| Compound | Space group | Functional | Remark | Mixing enthalpy with respect to R$\bar{3}$c Ga$_{2}$O$_{3}$ and R$\bar{3}$c In$_{2}$O$_{3}$ [meV atom⁻¹] |
|---|---|---|---|---|
| GaInO$_{3}$ | R3c, no. 161 | revPBE | doubtful: it includes the strain energy of another functional's geometry | 24.92 |